DFT results

La6RhS2Se3 (C2/m, No. 12) by r²SCAN+rVV10 → bulk modulus K 76 GPa